Computed values

According to rev-vdW-DF2, the elementary step SiH₃N(CH₃)₂* → SiH₂N(CH₃)₂* + H* on NiSi(111) (Ni/Si termination) precovered with 1.9 cyclopentadienyl (Cp) per nm² (1.54 nm² cell) (remark: the saddle has no imaginary mode on a rigid slab; the saddle is mainly another motion than the bond's breaking) has a r(Si···H) of the scissile bond in the transition structure of 1.51 Å, a net Bader charge of the adsorbate at the transition state of -0.07 e and a zero-point vibrational energy correction to the forward reaction barrier of -0.03 eV.

According to DLPNO-CCSD(T)/CBS//B3LYP-D4 plus ωB97M-V/SMD solvation, acid hydrolysis of the Zr–N bond by aqueous H₃O⁺ in the ZrF₃-NH₂ cluster model of an oxidized zirconium nitride surface (3 further explicit waters, etchant at 1 mol/L, hydrolysis) (remark: this method missed its lab check; the metal has fewer neighbors than in many solids, so may react far more easily than its film; the metal may hold too few waters; ωB97M-V's barriers on metals are below measured ones) has a ΔG‡(25 °C, largest rise from reactants or any earlier minimum) of 46.4 kJ mol⁻¹ and a log10 of the Eyring rate constant per bond (s⁻¹) at 25 °C and 1 M etchant of 4.7.

According to RPBE on r2SCAN+rVV10 geometries, Sr single atom on pristine 1T-phase SnS₂ monolayer, free-standing (remark: the same calculation in r2SCAN+rVV10 missed its lab check; may not be converged) has a relative energy of the permeation transition state (reference: isolated atom) of -1.46 eV.

At the HSE06-D3(BJ)//r2SCAN+rVV10 level, the etch step (*Ge)2(*GeH)Ge(SH) + HF(g) → (*Ge)(*GeH)GeF(SH) + *GeH (HF breaking the Ge-Ge back bond) on SH,H-co-terminated Ge(100)-(2×1), one SH and one H per dimer, with same-side placement of every SH in the row (at a site where one Ge atom starts bonded to S at 2.26, Ge at 2.45, Ge at 2.46, Ge at 2.50 Å, 1.28 nm² cell) (remark: r2SCAN+rVV10 missed its lab check on barriers; a lower path may exist) shows a barrier height measured from the adsorbed state of 2.10 eV, an ETS relative to the separated reactants of 1.67 eV and an activation energy of the reverse reaction of 1.07 eV.

According to hybrid DFT (HSE06), tin incorporated on the hafnium sublattice paired with tin incorporated on the hafnium sublattice (Sn(Hf)–Sn(Hf)) in monoclinic HfO₂ (P2₁/c, monoclinic) (in its lowest form at each charge) (remark: not checked against measurements) has a minimum principal component of the elastic dipole tensor for q = 0 (positive = expansive) of -3.2 eV, a median of the three elastic dipole tensor eigenvalues for the defect with charge 0 (positive when the crystal tends to expand) of -1.4 eV and a maximum eigenvalue of the elastic dipole tensor Pij for q = 0 (positive = expansive) of 5.0 eV.

At the DFT-PBEsol level, diffusion of the interstitial O along the coincidence interface of IrAl(110) with O-terminated α-quartz SiO2(0001) (matched at 10:6 surface cells, rotated by 0°, SiO2 strained by 1.4% and -0.6%) (remark: the same calculation in r2SCAN missed its lab check; an idealized interface; metastable, as the host can rebuild around the defect) shows a ΔE_seg (reference: same defect in bulk IrAl, negative = segregation favored) of -3.55 eV.

According to DFT (r2SCAN), an O atom (bonded to 3 Ga and 1 Zn at 1.86 to 2.23 Å) in amorphous ternary oxide containing gallium and zinc in a mole ratio of 5 to 1 (defect-free, quenched sample 3) (remark: such values missed their lab check; a learned potential made the glass) has a ¹⁷O quadrupole coupling constant (C_Q) of 3.42 MHz and a ηQ of 0.67.

At the rev-vdW-DF2 level, the band of the antisymmetric deformation of CH3 bonded to N (12 modes per cell) at the reacting site after the step Zr-O-H* + Hf(NMe2)4 → Zr-O-Hf(NMe2)3* + HNMe2 (earlier: ZrCl4 binds at O-H and loses Cl as HCl, then H2O replaces the grafted group's Cl with OH, releasing HCl (three times)) on SiO₂(101) (α-cristobalite, 4.9 single silanols/nm²) (1.6 nm² cell) (remark: such values missed their lab check in r2SCAN+rVV10; the product may have lower forms) shows an intensity-weighted centroid of the harmonic frequencies of 1431 cm-1.

According to r2SCAN+rVV10, the Br-capped Si(100)-(2×1) dimer surface, one Br per dimer atom, after F substitution of 5.1 Br per square nanometre (1.18 nm² cell) has a mean net atomic charge (Bader) of added F with 1 Si neighbours of -0.87 e and a mean F-Si bond length for added F bonded to 1 Si of 1.601 Å.

At the harmonic transition-state theory on r2SCAN+rVV10//rev-vdW-DF2 level, the reaction Al(CH3CH(CH2)CH3)F* → Al(CH3CH(CH2)CH3)* + F* on Al-terminated Ni2Al3(10-11) (remark: the same calculation in rev-vdW-DF2 missed its lab check on barriers) shows a log10 kf(200 °C) in s⁻¹ of 7.2, a log10 kf(300 °C) in s⁻¹ of 8.2, a log10 kf(400 °C) in s⁻¹ of 9.0 and a log10(k_rev/s⁻¹) at 300 °C, per site at unit coverages of 5.9.

At the PBE0-D3(BJ)/SMD//B3LYP-D4 level, Si-H bond oxidation by H₂O₂ in aqueous solution (Si cluster model SiH(SiH₃)(OH)-H) (3 further explicit waters, etchant at 1 mol/L, an alternative to the lowest path found, multistep oxidation) (remark: this method missed its lab check) shows a ΔG‡(25 °C, largest rise from reactants or any earlier minimum) of 107.9 kJ mol⁻¹.

According to hybrid DFT (HSE06), tungsten incorporated on the indium sublattice (W(In)) in InP (in its lowest form at each charge) has a (+/0) CTL above the VBM of 1.19 eV, a pressure dependence of the (+1/0) level above EV, d(ET − EV)/dP of -16 meV/GPa and a pressure coefficient of EC − ε(+1/0) of 104 meV/GPa.

According to RPBE//r2SCAN+rVV10, the etch step Cl2(g) → Cl (on 1 O) + Cl (on 3 Y) (Cl2 breaking its Cl-Cl bond) on bare bixbyite Y2O3(111) (1.94 nm² cell) (remark: not checked against measurements) has a ΔE_min of the same dissociation, separated reactants → lowest product found, any bonding of -1.77 eV.

At the harmonic transition-state theory on RPBE//rev-vdW-DF2 level, CH₃NCCH* dissociating to CH₂NCCH* + H* on Al/Cu-terminated θ-CuAl₂(101) shows a log10 kf(200 °C) in s⁻¹ of 2.8, a log10 kf(300 °C) in s⁻¹ of 4.6, a log10 kf(400 °C) in s⁻¹ of 5.8 and a log10(k_rev/s⁻¹) at 300 °C, per site at unit coverages of 7.4.

At the r2SCAN+rVV10//rev-vdW-DF2 level, the reaction Ir(Me-amd)(CO)* → Ir(Me-amd)* + CO* on Si-terminated IrSi(011) (axes b < a < c) precovered with 15.3 Si per nm² (1.57 nm² cell, Me-amd: N,N'-dimethylacetamidinate) (remark: the same calculation in rev-vdW-DF2 missed its lab check on clean surfaces' barriers; the surface itself rearranges; the layer is metastable) shows an activation barrier relative to the adsorbed reactant of 1.04 eV and a ΔEa,app (covered − clean), with gas-phase reference states of -0.93 eV.

According to r2SCAN on HSE06 geometries, Sb on Ge's site next to a vacancy of Ge in rutile GeO2 (P42/mnm) (charge -2, spin 1/2, about C1 symmetry, nucleus: O with 3 Ge at 1.88 to 1.93 Å, 2.47 Å from the atom with the most spin) (remark: in a test radical the isotropic part was over 25% off the all-electron value) has an isotropic ¹⁷O HFCC of -19.8 MHz and an anisotropic part b of the ¹⁷O hyperfine interaction (A∥ = a_iso + 2b) of -16.5 MHz.

According to r2SCAN+rVV10//rev-vdW-DF2, C2H5 adsorbed on Rh(111) precovered with 1.9 acac per nm² (1.57 nm² cell, acac: acetylacetonate) (remark: the same calculation in rev-vdW-DF2 missed its lab check on clean surfaces; the slab's lower magnetic state isn't used) has a formation energy (reference species: CH₄(g), H₂(g)) of 0.90 eV.

At the HSE06 ΔSCF on r2SCAN geometries level, nitrogen incorporated on the oxygen sublattice paired with hafnium incorporated on the zirconium sublattice (N(O)–Hf(Zr)) in monoclinic ZrO₂ (P2₁/c, monoclinic) (charge -1, on the O site with 4 Zr at 2.15 to 2.27 Å, atom: N with 3 Zr at 2.12 to 2.19 Å, 1 Hf at 2.18 Å and 4 O at 2.60 to 2.72 Å, part of the defect) (remark: such values missed their lab check) shows a N 1s BE shift referenced to the nitrogen-on-oxygen defect with charge -1 of -0.01 eV.

According to r2SCAN+rVV10, wurtzite-structure ZnO with 8.33% of its cation sites occupied by Co (stress-free, one quasi-random Zn44Co4O48 cell, lowest unconstrained path found for polarization reversal in 48 formula units) (remark: a structure has almost no gap, so the k-mesh may be too coarse) has a calculated band gap (at the transition state) of 0.06 eV.

According to r2SCAN+rVV10, initially bare Si0.5Ge0.5(100), with buckled dimers (p(2×2)), after adsorbing 4.9 Cl per nm² (1.23 nm² cell) (remark: one random arrangement of the alloy; this method missed its lab check on level shifts) has a ΔE_vac vs. the unmodified surface (referenced to the potential deep in the slab) of 0.84 eV.

At the ωB97M-V/C-PCM//B3LYP-D4 level, the breaking of the germanium–germanium bond in GeH(GeH₃)₂-GeH₃ (a molecular model of germanium) by the OH⁻ anion with the N(CH₃)₄⁺ cation in water (3 further explicit waters, etchant at 1 mol/L, its parts already together, direct path with no adduct) (remark: this method missed its lab check) shows a free energy of the pre-reaction complex with respect to the isolated reactants at 25 °C of 44.1 kJ mol⁻¹, a ΔG(INT) relative to isolated reactants (bond cleaved, new group on central atom, T = 25 °C) of 76.1 kJ mol⁻¹, a ΔG‡(TS2, H transfer) measured from the separated reactants at 25 °C of 97.2 kJ mol⁻¹ and a free energy of the product complex with respect to the isolated reactants at 25 °C of 48.8 kJ mol⁻¹.

According to HSE06 on r2SCAN geometries, an O atom (bonded to 2 In and 1 Zn at 1.89 to 2.15 Å) in amorphous ternary oxide containing indium and zinc in a mole ratio of 5 to 1 (defect-free, quenched sample 7) (remark: such values missed their lab check; a learned potential made the glass) has a ¹⁷O quadrupole coupling constant (C_Q) of 5.69 MHz.

According to DFT (r2SCAN), Ta substituting for Al at the Σ3 (111)[1-10] symmetric tilt grain boundary in CsCl-type RuAl (1.62 solute atoms per nm²) (remark: the solute's site lies off the boundary plane) has a closest Ta-Ru approach of 2.57 Å, a closest Ta-Al approach of 3.03 Å, a QTAIM (Bader) atomic charge of the Ta solute of 1.38 e and an expansion normal to the boundary relative to the clean boundary of 0.05 Å.

According to DFT (r2SCAN), an In atom (neighbours O at 2.12, 2.14, 2.18 and 2.20 Å; H at 1.84 Å; nearest metal Zn at 3.24 Å; 1.84 Å from the defect) at an O vacancy holding two H (charge 0; as two H on metals; the missing O was bonded to 3 In and 1 Zn; nearest metals Zn at 2.3 Å, In at 2.3 Å, In at 2.4 Å, In at 2.5 Å and In at 3.0 Å) in amorphous mixed oxide of indium, gallium and zinc in the atomic proportions 1:3:6 (remark: such values missed their lab check, which had only other elements; a learned potential made the glass) has a quadrupole coupling constant C_Q of ¹¹⁵In of -202 MHz and a ηQ of 0.69.

At the LAK on r2SCAN geometries level, an O atom (bonded to 2 Ga and 1 Zn; 3.31 Å from the defect) at an O vacancy holding two H (charge +2; as one H on metal and a hydroxyl; the missing O was bonded to 2 Ga and 1 Zn; nearest metals Ga at 1.9 Å, Ga at 2.2 Å, Zn at 2.6 Å, Ga at 3.0 Å and Ga at 3.6 Å) in amorphous In-Ga-Zn oxide (In:Ga:Zn = 1:4:1) (remark: such values missed their lab check; a learned potential made the glass) shows a ¹⁷O quadrupole coupling constant (C_Q) of 3.20 MHz.

According to G0W0@ωB97X-D3(BJ)//ωB97X-D3(BJ), gaseous Ge(CF3) (name: (trifluoromethyl)germanium) (remark: not checked against measurements) has a binding energy of occupied level 1 counted down from the HOMO, degenerate levels counted once of 8.3 eV, a binding energy of occupied level 2 counted down from the HOMO, degenerate levels counted once of 10.6 eV, a binding energy of occupied level 3 counted down from the HOMO, degenerate levels counted once of 10.9 eV, a binding energy of occupied level 4 counted down from the HOMO, degenerate levels counted once of 14.9 eV, a binding energy of occupied level 5 counted down from the HOMO, degenerate levels counted once of 15.3 eV and a binding energy of occupied level 6 counted down from the HOMO, degenerate levels counted once of 15.5 eV.

At the RPBE ΔSCF on r2SCAN+rVV10 geometries level, a Si atom (bonded to Cl and Si, and to Al of the surface) of intact adsorbed Si2Cl6 on clean Al(111) (coverage 0.91 per nm²) (remark: not checked against measurements; partly dissociated, with a bond stretched by over 18%; at best metastable, as a reacted form is lower) shows a Si 2p3/2 binding energy shift with respect to Si bound to 3 Cl and another Si in gaseous Si₂Cl₆ (adsorbate-free surface's work function added) of -3.96 eV.

At the hybrid DFT (HSE06) level, a hydrogen interstitial paired with vanadium incorporated on the silicon sublattice in 4H-SiC (P6₃mc, hexagonal) (in its lowest form at each charge) (remark: not checked against measurements) shows an Ω_rel at q = 0 of 7.9 Å3, a rate of change of formation energy with (001) in-plane biaxial tensile strain at charge 0 of -254 meV/%, a dE_f/dε for uniaxial stress ∥ [100] (ε > 0 in tension, q = 0, min. over orientations) of -107 meV/% and a strain derivative of the defect formation energy for uniaxial stress along [100] (tensile strain positive), charge state 0, maximum over defect orientations of -97 meV/%.

According to HSE06 ΔSCF on r2SCAN geometries, a hydroxyl's O at interstitial H (charge +1) in amorphous InGaZnO₄ quenched at 270 K/ps (remark: a learned potential made the glass; without the cell's charged background, about 0.2 eV higher per unit of positive charge; some sites include a lasting rearrangement of the glass) has a site-averaged O 1s CLS (36 sites, site BE minus mean O BE in the defect-free film) of 1.60 eV, an Eb(O 1s, lowest of 36 sites) − Eb(O 1s, defect-free film mean) of 0.33 eV, a ΔBE(O 1s) relative to the O mean in the defect-free film (max of 36 sites) of 2.53 eV and an average O 1s binding energy of the 7 sites bonded to 2 In and 1 Zn minus the average for O in the defect-free film of 1.42 eV.

At the hybrid DFT (HSE06) level, O_i point defect near the interface of a-HfO₂ on a-Al₂O₃ (0.1 Å into the amorphous Al2O3 from interface 2, bonded to 1 Al + 2 Hf + 1 O at charge 0, bonded to 1 Al + 2 Hf at charge -2) (remark: one site in one model; this method missed its lab check) shows an isotropic 17O hyperfine splitting constant of the atom bearing the most spin density, in the -1 charge state of -75.5 MHz.

According to HSE06 on r2SCAN geometries, an O atom (bonded to 3 Ga; 3.29 Å from the defect) at an O vacancy holding one H (charge -1; as H on metal; the missing O was bonded to 3 Ga; nearest metals Ga at 1.4 Å, Ga at 1.7 Å, Ga at 2.1 Å, Ga at 3.1 Å and Ga at 3.5 Å) in amorphous Ga₂O₃ (remark: such values missed their lab check; a learned potential made the glass; metals trap two of the electrons) has a ¹⁷O quadrupole coupling constant (C_Q) of 5.36 MHz.

According to HSE06 on r2SCAN geometries, a Zn atom (bonded to 4 O; 2.80 Å from the defect) at interstitial H (charge +1; as a hydroxyl; nearest metals Zn at 2.4 Å, Zn at 2.4 Å, Zn at 2.5 Å, In at 2.7 Å and Zn at 2.8 Å) in amorphous mixed oxide of indium, gallium and zinc in the atomic proportions 1:1:2 (remark: such values missed their lab check; a learned potential made the glass; includes a lasting rearrangement of the glass; the sign means little, as η is near 1) has a ⁶⁷Zn quadrupolar coupling constant C_Q of -16.3 MHz.